{"formula": "Sc4Ni8Pt8Zn3Au", "sg": "Fmm2", "xc": "DFT (r2SCAN)", "mean separation ⟨d⟩ between zinc and its 16 closest neighbors [Å]": 2.965}
{"formula": "Sc4Ni8Pt8ZnAu3", "sg": "Fmm2", "xc": "DFT (r2SCAN)", "mean separation ⟨d⟩ between zinc and its 16 closest neighbors [Å]": 2.967}